DFT results

Formula  Space group  Case  Theory  Density of states within about 0.4 eV of the Fermi level [states/eV per atom]
BaIr2BP  I4mm  neutral B on the P site, 25-atom simulation cell  HSE12  0.156